| crystal | space group | system | method | remark | result |
|---|---|---|---|---|---|
| Cr2SrO5 | P2_1/m | cell parameters taken from SrV2O5 | HSE06 | doubtful | magnetization M 0.00 μ_B/atom |
| hcp Ru | P6_3/mmc | +1.6% biaxial strain parallel to (0001), zero out-of-plane strain | r2SCAN | - | average nearest-neighbor distance 2.661 Å; shortest Ru–neighbor distance in the first coordination shell 2.661 Å; longest Ru–neighbour distance in the first coordination sphere 2.750 Å |
| ZnPb2CdO4 | Imm2 | external pressure of 5 GPa | HSEsol | - | computed E_g (direct) 2.193 eV |
| Ni4In3Sn3 | P3m1 | - | BEEF-vdW | doubtful: it includes the strain energy of another functional's geometry | formation energy from the elements -0.10 eV atom⁻¹ |
| AsTe | Fm-3m | +1% axial strain along [001] at fixed cross-section | HISS+SOC | - | computed band-gap energy 0.00 eV |
| CoFeCaC2 | I-4m2 | - | r2SCAN | - | mean density of states in a window of roughly ±0.2 eV centred on E_F 0.393 states/eV per atom; G_VRH 79.18 GPa; Young's modulus (Voigt–Reuss–Hill average) 200.4 GPa; C11 352.2 GPa; C12 108.4 GPa; C13 59.45 GPa |
| TaCo | R-3m | - | PBEsol | - | mean atomic volume 14.3 Å³/atom |
| ordered Ta0.5Nb0.5Pd2 | Cmmm | +2% biaxial strain parallel to (001), zero out-of-plane strain | BEEF-vdW | - | mean density of states in a window of roughly ±0.2 eV centred on E_F 0.722 states/eV per atom |
| AlInB2As4 | I-42m | - | MACE-MPA-0 (machine-learned potential) | - | G_VRH 30.35 GPa; Young's modulus (Voigt–Reuss–Hill average) 80.33 GPa; C11 95.60 GPa; C12 56.00 GPa; C13 65.59 GPa; C33 128.5 GPa |
| Sn2Si4GeC | Pm | at 1.5 GPa | r2SCAN | - | longest Si–neighbour distance in the first coordination sphere 2.617 Å; volumetric change -1.727 % |
| FePt6Au | P4/mmm | - | EAM (force field) | - | lowest Γ-point phonon frequency excluding acoustic modes (imaginary reported as negative) 71.68 cm-1 |
| Zn7Ni | Fm-3m | - | SevenNet-0 (machine-learned potential) | - | mean atomic volume 13.9 Å³/atom |
| SnSc2MgO | P4/mmm | - | MACE-MPA-0 (machine-learned potential) | - | formation energy from the elements -1.14 eV atom⁻¹ |
| FeRuSrO6 | P-31c | (0001)-plane biaxial strain: -3% | PBEsol+DMFT | - | long-time d-shell moment in the paramagnet (maximum over sites) 2.841 Bohr magnetons; maximum equal-time d-shell moment 3.090 Bohr magnetons |
| CoTi4Se8 | C2/m | - | PBEsol | - | mean atomic volume 18.7 Å³/atom |
| MoMnNi2 | I4/mmm | - | r2SCAN+rVV10 | doubtful | formation energy from the elements -0.03 eV atom⁻¹ |
| TeAsI | C2/m | - | PET-MAD-S 1.6+D3(BJ) (machine-learned potential) | - | G_VRH 5.78 GPa; Young's modulus (Voigt–Reuss–Hill average) 15.83 GPa; ΔE (vs. P3m1 phase) 0.23 meV per atom; ν_H 0.369 |
| CMn2 | C2/m | ↑↓↑↓ spin order | HSE06 | doubtful: it includes the strain energy of another functional's geometry | energy difference ΔE with respect to the FM-initialised solution 34.95 meV per Mn atom |
| Re2Sn2Se5Te3 | P3m1 | - | MS-PBEl | doubtful: the average over energy may be far from the value at the Fermi level itself, and can even change the other way | mean density of states in a window of roughly ±0.4 eV centred on E_F 0.533 states/eV per atom |
| AgK2 | P6/mmm | - | PBEsol | - | formation energy from the elements 0.26 eV atom⁻¹ |
| PdPt5Te12 | C2/m | - | r2SCAN-L | doubtful: it includes the strain energy of another functional's geometry | formation energy from the elements -0.36 eV atom⁻¹ |
| Al2In4N3As3 | P3m1 | - | PET-MAD-S 1.6 (machine-learned potential) | - | C44 30.25 GPa; ν_H 0.344; polycrystalline longitudinal elastic wave velocity v_l 4.835 km s⁻¹; speed of sound (shear waves, polycrystal) 2.359 km s⁻¹; θ_D from elastic constants 292.6 K |
| TaS2 | Fmm2 | - | rev-vdW-DF2 | - | mean density of states in a window of roughly ±0.2 eV centred on E_F 0.782 states/eV per atom; mean Fermi velocity ⟨v_F⟩ 2.605 10⁵ m/s |
| ReW8 | I4/mmm | - | SCAN+rVV10 | - | mean atomic volume 15.5 Å³/atom |